Computed values

crystal & space group & theory & B$_{0}$ [GPa] \\
\hline
CuPdSr$_{2}$ & R3m & GGA-PBEsol & 26 \\